Calculated properties

[PET-OMat-S (machine-learned potential)] Ti3NbCo12 in Cmmm, orthorhombic, -0.75% biaxial strain in the (010) plane: mean atomic volume = 11.5 Å^3/atom
[r2SCAN meta-GGA] ZrSn3S8, atomically thin sheet, +2.4% biaxial strain in its plane: effective mass of electrons = 0.41 mₑ